DFT results

Calculations on ZnPo [P6_3mc, No. 186] with r²SCAN+rVV10 yield a net spin moment of 0.00 Bohr magnetons per atom.

With r2SCAN, we obtain for the calcium osmium hydride Ca2OsH6 [P-3m1, No. 164] a net spin moment of 0.00 Bohr magnetons per atom.